DFT results

At the r2SCAN+D3(BJ) level, C$_{2}$H$_{12}$Ga$_{2}$N$_{2}$ [P2$_{1}$/c] (sheared by +2.25% between the [001] and [010] axes) (remark: doubtful) shows a hole mass (harmonic mean over directions) of 3.469 m_e. At the TPSS level, Ge$_{2}$H$_{6}$O$_{2}$S [Cmcm] (uniaxially strained by -1.5% along [010]) (remark: doubtful) shows a hole mass (harmonic mean over directions) of 1.604 m_e. According to PBEsol, monoclinic yttrium(III) oxide (under 10 GPa) (remark: doubtful) has a hole mass (harmonic mean over directions) of 1.435 m_e. According to r²SCAN, LiLuNiGe [F-43m] has a hole mass (harmonic mean over directions) of 0.268 m_e, a shear modulus (Hill average) of 60.95 GPa, a Young's modulus (Hill average) of 153.4 GPa, an elastic constant C11 of 174.0 GPa and an elastic constant C12 of 71.86 GPa. According to r²SCAN, CaGe$_{4}$O$_{9}$ [C2] ((010) biaxial strain, ε = +1%) (remark: doubtful) has a hole mass (harmonic mean over directions) of 7.005 m_e. According to PBEsol, AgH$_{2}$OCl [Pmma] (remark: doubtful) has a hole mass (harmonic mean over directions) of 0.972 m_e. According to mTASK, GaFeI$_{6}$ [Cm] (remark: doubtful) has a hole mass (harmonic mean over directions) of 1.764 m_e. According to r2SCAN+rVV10, ZrHfSeS$_{5}$ [Pm] has a hole mass (harmonic mean over directions) of 0.669 m_e. At the r²SCAN level, Bi$_{2}$MgO$_{4}$ [C2/m] (under 3 GPa) shows a hole mass (harmonic mean over directions) of 0.891 m_e. At the AK13 level, Al4B3P3As4 [R3m] (+1.5% uniaxial strain along [0001]) shows a hole mass (harmonic mean over directions) of 0.359 m_e. According to HSE06, C$_{10}$H$_{14}$N$_{4}$NiO$_{10}$ [P$\bar{1}$] (remark: doubtful) has a hole mass (harmonic mean over directions) of 3.705 m_e. According to r2SCAN+D3(BJ)-ATM, monoclinic Cu$_{2}$SiS$_{3}$ [Cc] (sheared by +1.8% between the [100] and [010] axes) has a hole mass (harmonic mean over directions) of 0.714 m_e, an energy relative to the unstrained cell of 0.753 meV/atom and a shear stress of 0.778 GPa. According to PBEsol, Sc2Ga4AlInO12 [C2] (-2% strain applied along the [100] axis) (remark: doubtful) has a hole mass (harmonic mean over directions) of 2.421 m_e. At the HSE06 level, YbHOSe [P2$_{1}$/m] (remark: doubtful) shows a hole mass (harmonic mean over directions) of 0.711 m_e. At the WC level, HgCs$_{2}$Se$_{2}$ [C2/m] (ε$_{biax}$ = +2.4% in the (001) plane, all other strains zero) shows a hole mass (harmonic mean over directions) of 1.071 m_e and a mean in-plane stress, positive in tension of 0.774 GPa. According to optB86b-vdW+U, C$_{4}$H$_{12}$CuN$_{2}$O$_{4}$ [P2$_{1}$/c] (under 1 GPa) (remark: doubtful) has a hole mass (harmonic mean over directions) of 4.423 m_e. At the r²SCAN level, CaTlSbCl$_{6}$ [P312] shows a hole mass (harmonic mean over directions) of 1.525 m_e. According to TM, C$_{26}$H$_{12}$Se$_{8}$ [P$\bar{1}$] (lattice fixed to that of C$_{26}$H$_{12}$S$_{8}$) has a hole mass (harmonic mean over directions) of 0.831 m_e. At the r²SCAN level, MnMgO$_{2}$ [P2$_{1}$/m] (remark: doubtful) shows a hole mass (harmonic mean over directions) of 4.498 m_e. According to WC, H$_{8}$N$_{2}$ClF [F$\bar{4}$3m] has a hole mass (harmonic mean over directions) of 1.699 m_e. According to r²SCAN, HgRbCsTe [P$\bar{4}$3m] has a hole mass (harmonic mean over directions) of 0.984 m_e and an energy relative to the F-43m order of -8.137 meV/atom. At the revTPSS level, NbScSnBaO$_{6}$ [R3m] (remark: doubtful) shows a hole mass (harmonic mean over directions) of 1.114 m_e. According to LDA, CaGeS$_{2}$O$_{8}$ [R$\bar{3}$m] has a hole mass (harmonic mean over directions) of 1.696 m_e. At the BEEF-vdW level, KBa2O6I [Fm-3m] (remark: doubtful) shows a hole mass (harmonic mean over directions) of 2.534 m_e.